{"compound": "rock-salt LaAs", "space_group": "Fm-3m", "system": "neutral O interstitial, 32-atom cell, La-rich", "method": "SevenNet-0 (machine-learned potential)", "formation energy [eV]": -2.54}
{"compound": "Bi2O2Se", "space_group": "I4/mmm", "system": "neutral H interstitial, 25-atom cell, from the pure elements", "method": "r2SCAN+D4", "remark": "doubtful: it includes the strain energy of another functional's geometry", "formation energy [eV]": 1.36}
{"compound": "Ru2LaSi2", "space_group": "I4/mmm, #139", "system": "neutral missing La atom, 25-atom supercell, referenced to the pure elements", "method": "rev-vdW-DF2", "remark": "doubtful: it includes the strain energy of another functional's geometry", "formation energy [eV]": 4.96}
{"compound": "Mo2NbS3Se3", "space_group": "P3m1, #156", "system": "neutral missing S atom (site 1 of 3), 36-atom supercell, referenced to the pure elements", "method": "SCAN", "remark": "doubtful: it includes the strain energy of another functional's geometry", "formation energy [eV]": 2.68}
{"compound": "Ga4Ti5", "space_group": "P63/mcm, #193", "system": "neutral missing Ti atom (11-fold site), 36-atom supercell, Ga-rich conditions", "method": "PET-MAD-S 1.6 (machine-learned potential)", "formation energy [eV]": 0.79}
{"compound": "Cu4RbS3", "space_group": "P4/mmm, #123", "system": "neutral interstitial S, 32-atom supercell, referenced to the pure elements", "method": "TPSS", "remark": "doubtful: it includes the strain energy of another functional's geometry", "formation energy [eV]": 1.88}
{"compound": "YAl2", "space_group": "Fd-3m", "system": "neutral Al vacancy, 24-atom cell, Al-rich", "method": "PET-OMat-S (machine-learned potential)", "formation energy [eV]": 1.89}
{"compound": "MoSi2-type CuHf2", "system": "neutral missing Hf atom, Cu-rich chemical potentials, 27 atoms per supercell, biaxial ε_∥ = -1% in (001)", "method": "GGA-PBEsol", "formation energy [eV]": 3.05}